First-principles data

tungsten molybdenum fluoride (WMoF6) (R-3, No. 148) was studied in r2SCAN+U, where its average partial charge on tungsten by Bader partitioning equals 2.27 e, its average partial charge on molybdenum by Bader partitioning equals 2.22 e and its average partial charge on fluorine by Bader partitioning equals -0.75 e.